Computed values

At the rev-vdW-DF2//r2SCAN+rVV10 level, the etch reaction CuCl2(s) + C2H6(g) → CuCl(C2H5)(g) + HCl(g) of CuCl2(s) [C2/m] (remark: only r2SCAN+rVV10 has a lab check's verdict) shows an overall ΔE per removed atom of 2.85 eV.

At the HSE06-D3(BJ)//r2SCAN+rVV10 level, the reaction Sc* + 3 F* + HCOOH(g) → Sc vacancy + ScF2(HCOO)(g) + HF(g) at a top Sc atom (originally bonded to 5 F) on ScF3(100) at its fivefold site (1.62 nm² cell) (remark: r2SCAN+rVV10 missed its lab check on which materials etch; the vacancy's form may be peculiar to r2SCAN+rVV10) shows an overall ΔE per removed atom of 5.46 eV.

At the rev-vdW-DF2//r2SCAN+rVV10 level, the reaction Hf* + 4 F* + NH3(g) → Hf vacancy + HfF4(NH3)(g) at a top Hf atom (originally bonded to 6 F) on HfF4(100) slab (surface unit cell of 1.52 nm²) (remark: not checked against measurements) shows an overall ΔE per removed atom of 1.70 eV.

According to ωB97M-V//r2SCAN+rVV10, the reaction Mg* + 2 HCl(g) + 2 NH3(g) → Mg vacancy holding 2 H + MgCl2(NH3)2(g) at a top Mg atom (originally bonded to 5 O) on bare MgO(100) (1.41 nm² cell) (remark: not checked against measurements) has an overall ΔE per removed atom of -1.28 eV.

At the HSE06-D3(BJ)//r2SCAN+rVV10 level, the etch reaction ZrF4(s) + TMEDA(g) → ZrF4(TMEDA)(g) (TMEDA = tetramethylethylenediamine) of ZrF4(s) [C2/c] (remark: only r2SCAN+rVV10 has a lab check's verdict) shows an overall ΔE per removed atom of 0.46 eV.

According to ωB97M-V//r2SCAN+rVV10, the reaction Mg* + 2 Cl* + H(Me2amd)(g) → Mg vacancy + MgCl(Me2amd)(g) + HCl(g) (Me2amd = N,N'-dimethylacetamidinate) at a top Mg atom (originally bonded to 5 Cl) on MgCl2(10-14) slab (surface unit cell of 1.56 nm²) (remark: r2SCAN+rVV10 missed its lab check on which materials etch) has an overall ΔE per removed atom of 3.52 eV.

At the rev-vdW-DF2//r2SCAN+rVV10 level, the reaction Ga* + 3 F* + SiCl4(g) → Ga vacancy + GaF2Cl(g) + SiFCl3(g) at a top Ga atom (originally bonded to 5 F) on amorphous GaF3 (surface unit cell of 1.39 nm²) (remark: r2SCAN+rVV10 missed its lab check on which materials etch; one site of one small amorphous model) shows an overall ΔE per removed atom of 1.57 eV.

According to HSE06-D3(BJ)//r2SCAN+rVV10, the reaction Al* + 3 F* + CO(g) → Al vacancy + AlF3(CO)(g) at a top Al atom (originally bonded to 4 F and 2 O) on amorphous AlOF (in a rebuilt form of the surface, 1.39 nm² cell) (remark: not checked against measurements; one site of one small amorphous model) has an overall ΔE per removed atom of 4.59 eV.

According to HSE06-D3(BJ)//r2SCAN+rVV10, the reaction Ga* + 3 F* + Al(CH3)3(g) → Ga vacancy + GaF2(CH3)(g) + AlF(CH3)2(g) at a top Ga atom (originally bonded to 3 F and 2 O) on F-terminated β-Ga2O3(010) (11.6 F/nm²) (surface unit cell of 1.37 nm²) (remark: r2SCAN+rVV10 missed its lab check on which materials etch; the surface is metastable, as it has a lower form) has an overall ΔE per removed atom of 2.77 eV.

According to r2SCAN+rVV10, the reaction Al* + 3 F* + 3 HCOOH(g) → Al vacancy + Al(HCOO)3(g) + 3 HF(g) at a top Al atom (originally bonded to 2 O and 2 F) on amorphous Al2O3 with 7.2 F per nm² (1.11 nm² cell) (remark: this method missed its lab check on which materials etch; one patch of a glass that a learned potential made; the surface is metastable, as it has a lower form) has an overall ΔE per removed atom of 3.11 eV.

At the HSE06-D3(BJ)//r2SCAN+rVV10 level, the reaction Ca* + 2 F* + 2 NH3(g) → Ca vacancy + CaF2(NH3)2(g) at a top Ca atom (originally bonded to 7 F) on CaF2(111) (1.52 nm² cell) (remark: not checked against measurements) shows an overall ΔE per removed atom of 4.62 eV.

At the r2SCAN+rVV10 level, the etch reaction NiCl2(s) + 2 NH3(g) → NiCl2(NH3)2(g) of NiCl2(s) [R-3m] (remark: another spin state is close in energy) shows an overall ΔE per removed atom of 0.13 eV.

At the ωB97M-V//r2SCAN+rVV10 level, the reaction Zr* + 4 F* + 2 SiH4(g) → Zr vacancy + ZrH2F2(g) + 2 SiH3F(g) at a top Zr atom (originally bonded to 6 F) on β-ZrF4 (100) surface (surface unit cell of 1.54 nm²) (remark: r2SCAN+rVV10 missed its lab check on which materials etch) shows an overall ΔE per removed atom of 5.65 eV.

According to ωB97M-V//r2SCAN+rVV10, the etch reaction LaF3(s) + Hacnac(g) → LaF2(acnac)(g) + HF(g) (acnac = 4-iminopent-2-en-2-olate) of LaF3(s) [P-3c1] (remark: only r2SCAN+rVV10 has a lab check's verdict) has an overall ΔE per removed atom of 4.64 eV.

According to ωB97M-V//r2SCAN+rVV10, the reaction Hf* + 4 Cl* + CH3SH(g) → Hf vacancy + HfCl3(SCH3)(g) + HCl(g) at a top Hf atom (originally bonded to 4 O and 3 Cl) on chlorine-terminated m-HfO2(-111) with a Cl surface density of 9.2 nm⁻² (surface unit cell of 1.31 nm²) (remark: r2SCAN+rVV10 missed its lab check on which materials etch; includes the strain of a crowded layer; may include a rearrangement of the surface) has an overall ΔE per removed atom of 2.47 eV.

According to r2SCAN+rVV10, the reaction Zn* + 2 F* + 2 NH3(g) → Zn vacancy + Zn(NH2)2(g) + 2 HF(g) at a top Zn atom (originally bonded to 4 F and 1 O) on fluorinated hexagonal wurtzite (P6_3mc) ZnO(10-10) with 11.9 F/nm² (surface unit cell of 1.34 nm²) (remark: this method missed its lab check on which materials etch; the surface is metastable, as it has a lower form) has an overall ΔE per removed atom of 3.84 eV.

At the rev-vdW-DF2//r2SCAN+rVV10 level, the reaction In* + 3 F* + SiBr4(g) → In vacancy + InF2Br(g) + SiFBr3(g) at a top In atom (originally bonded to 6 F) on InF3(01-12) slab (surface unit cell of 1.17 nm²) (remark: r2SCAN+rVV10 missed its lab check on which materials etch) shows an overall ΔE per removed atom of 2.96 eV.

At the HSE06-D3(BJ)//r2SCAN+rVV10 level, the reaction Hf* + 4 Hacac(g) → Hf vacancy holding 4 H + Hf(acac)4(g) at a top Hf atom (originally bonded to 6 O) on adsorbate-free m-HfO2(-111) (surface unit cell of 1.31 nm²) (remark: r2SCAN+rVV10 missed its lab check on which materials etch) shows an overall ΔE per removed atom of -2.04 eV.

At the rev-vdW-DF2//r2SCAN+rVV10 level, the etch reaction AlF3(s) + 3 HI(g) → AlI3(g) + 3 HF(g) of AlF3(s) [R-3c] (remark: only r2SCAN+rVV10 has a lab check's verdict) shows an overall ΔE per removed atom of 3.84 eV.

At the ωB97M-V//r2SCAN+rVV10 level, the reaction Sn* + 4 F* + H2(g) → Sn vacancy + SnHF3(g) + HF(g) at a top Sn atom (originally bonded to 6 F) on SnF4(001) slab (surface unit cell of 1.65 nm²) (remark: r2SCAN+rVV10 missed its lab check on which materials etch) shows an overall ΔE per removed atom of 4.29 eV.

According to RPBE//r2SCAN+rVV10, the reaction Li* + F* + Si(CH3)3(OCH3)(g) → Li vacancy + Li(OCH3)(g) + SiF(CH3)3(g) at a top Li atom (originally bonded to 5 F) on LiF(100) slab (surface unit cell of 1.18 nm²) (remark: r2SCAN+rVV10 missed its lab check on which materials etch) has an overall ΔE per removed atom of 3.36 eV.

According to r2SCAN+rVV10, the etch reaction LaCl3(s) + pyridine(g) → LaCl3(py)(g) (py = pyridine) of LaCl3(s) [P63/m] has an overall ΔE per removed atom of 2.12 eV.

At the rev-vdW-DF2//r2SCAN+rVV10 level, the reaction Hf* + 4 F* + SiCl4(g) → Hf vacancy + HfF3Cl(g) + SiFCl3(g) at a top Hf atom (originally bonded to 6 F) on amorphous HfOF2 (surface unit cell of 1.39 nm²) (remark: r2SCAN+rVV10 missed its lab check on which materials etch; one site of one small amorphous model) shows an overall ΔE per removed atom of 1.98 eV.

At the rev-vdW-DF2//r2SCAN+rVV10 level, the etch reaction Cu(s) + HCl(g) + NH3(g) → CuCl(NH3)(g) + 0.5 H2(g) of bulk Cu [Fm-3m] (remark: only r2SCAN+rVV10 has a lab check's verdict) shows an overall ΔE per removed atom of 0.16 eV.